First-principles data

At the SG4 level, the intermetallic PtCu4Ga(10-10) surface (space group P-3m1) (14.4 Å thin film) shows a calculated band gap of 0.00 eV. At the HSE06@PBE level, the tetragonal TlS(1 0 1) surface (space group I4/mcm) (5.1 Å thin film) shows a calculated band gap of 2.20 eV. Experiment gives bulk TlS (I4/mcm) a band gap of 0.9 eV.